First-principles data

## Ge1 P6 Si5, nanosheet
HSE06@PBE results
remark: doubtful: the result may have an error that comes from the set-up or the analysis
IP: 6.2 eV

## ordered Ge₀.₅Si₀.₅O₂ (P4̄2₁m, #113), (100) surface, 4.3 Å thick film
HSE06@PBE results
IP: 10.0 eV

## open-framework Si (Si24), neutral vacancy (site 3 of 3), 36-atom host supercell, chemical potentials taken from the elemental phases
DFT (PBEsol) results
remark: doubtful: it includes the strain energy of another functional's geometry
formation energy: 3.5 eV

## Ag1 Au1 (R3̄m, #166), (112̄0) surface, 7.3 Å thick film
revPBE results
remark: doubtful
density of electronic states g(E) within roughly 0.2 eV on either side of the Fermi level: 0.360 states/eV per atom

## Ag3 O4 (P2₁/c, #14), (010) surface, 13.8 Å thick film
DFT (PBEsol) results
average distance from each atom to its closest neighbor: 2.011 Å
separation of the film's two opposite outermost atomic planes: 12.39 Å
shortest interatomic distance d_min: 1.975 Å

## CdMnS2 (Pmn21)
DFT (PBEsol) results
magnetic moment per atom: 1.2 μ_B/atom

## Cd1 Cu1 S2 (P3m1, #156), (112̄0) surface, 3.8 Å thick film
DFT (PBE) results
density of electronic states g(E) within roughly 0.2 eV on either side of the Fermi level: 0.521 states/eV per atom

## Hf1 Nb1 S4 (P3̄m1, #164)
DFT (PBE) results
density of electronic states g(E) within roughly 0.4 eV on either side of the Fermi level: 0.349 states/eV per atom

## ordered Mg₀.₆Zn₀.₄O (I4/mmm, #139), (110) surface, 4.2 Å thick film
DFT (PBE) results
IP: 5.0 eV

## Ag1 Ni1 (P4/mmm, #123)
revPBE results
magnetic moment per atom: 0.2 μ_B/atom

## Zr2SnPtS8 (C2/m), sheet, 2 layers
DFT-LDA results
IP: 6.6 eV

## fluorite-type Al₂Cu (Fm3̄m, #225), (110) surface, 6.1 Å thick film
DFT-LDA results
remark: doubtful: it includes the strain energy of another functional's geometry
γ_surf: 1.5 J/m²

## Ga1 Te1 (R3m, #160), nanosheet, 4 ML
DFT (PBE) results
remark: doubtful
IP: 4.6 eV
experimental value: Ga1 Te1 (C2/m): ionisation energy 4.95 eV

## ordered Sc₀.₆Ga₀.₄N (R3̄m, #166)
DFT (r2SCAN) results
E_form: -1.4 eV/atom

## ordered In₀.₅Al₁.₅O₃ (R3, #146)
DFT (PBE) results
lattice parameter a: 5.005 Å
lattice parameter c: 13.46 Å
density ρ: 4.978 g/cc
average distance from each atom to its closest neighbor: 1.911 Å
mean Al–neighbor distance (6 nearest neighbors): 1.953 Å

## Hf1 O6 Sr2 Zr1 (P4/mbm, #127), neutral Zr-on-Hf antisite, 40-atom host supercell, chemical potentials taken from the elemental phases
DFT (PBEsol) results
remark: doubtful: it includes the strain energy of another functional's geometry
formation energy: 0.4 eV

## NbVN2 (P-6), neutral V vacancy (site 3 of 3), 36-atom cell, from the pure elements
SevenNet-0 (machine-learned potential) results
formation energy: 3.1 eV

## alpha-SnO (P4/nmm, #129), nanosheet, 2 ML
optB88-vdW results
calculated minimum direct band gap: 2.200 eV
experimental value: bulk SnO (P4/nmm): smallest direct gap 2.5 eV

## B2 Nb1 Ti1 (Pmn2₁, #31), (100) surface, 6.2 Å thick film
DFT (PBE) results
average distance from each atom to its closest neighbor: 2.028 Å
separation of the film's two opposite outermost atomic planes: 4.688 Å
shortest interatomic distance d_min: 1.734 Å

## B2 NiMn (Pm3̄m, #221), (110) surface, 10.1 Å thick film
DFT (PBEsol) results
average distance from each atom to its closest neighbor: 2.440 Å
separation of the film's two opposite outermost atomic planes: 8.232 Å
shortest interatomic distance d_min: 2.371 Å

## Al3 As4 Ga3 P2 (P3m1, #156), Sn atom occupying an Al lattice site (next to 1 As and 3 P), site fraction 1/9
DFT (r2SCAN) results
calculated gap between the highest occupied and lowest unoccupied levels: 0.000 eV

## As3 P1 (R3̄m, #166)
r2SCAN+D3(BJ) results
C44: 46.31 GPa
mixing energy relative to As and P in the R3̄m structure: 26.14 meV atom⁻¹
Poisson's ratio from the Hill-averaged bulk and shear moduli: 0.218
polycrystalline longitudinal sound velocity: 4.077 km/s
S-wave velocity of the polycrystalline material: 2.449 km/s
Debye temperature (elastic): 294.7 K

## Mg1 S1, (001)-cut slab, about 10 Å thick, with strontium in place of the outermost magnesium
DFT (PBEsol) results
calculated energy gap: 1.9 eV

## Ge6 Pb1 Si3 Sn2 (Cm, #8)
PET-OMAD-S (machine-learned potential) results
cell volume per atom: 25 Å^3/atom